[rev-vdW-DF2] CH3I(ads) → CH3(ads) + I(ads) on C54-TiSi2(131) (Si/Ti termination, a < b < c): breaking C-I bond distance at the TS = 2.51 Å, abs(ν_imag) at the TS, rigid slab = 168 cm⁻¹, total net Bader charge of the adsorbed species in the TS geometry = -0.39 e, ZPE(TS) − ZPE(reactant state) = -0.08 eV